First-principles data

We ran r2SCAN on TaSn2Pb4AsO13 (space group Pmn21) and found that its K_0 is 143 GPa.
When AlB2-type NbB2 (space group P6/mmm) is calculated with anisotropic Eliashberg theory in PBEsol, the T_c obtained by solving the anisotropic Eliashberg equations is 9.2 K. When NbB2 (P6/mmm) is measured, the superconducting temperature is 5.2 K (conflicting reports).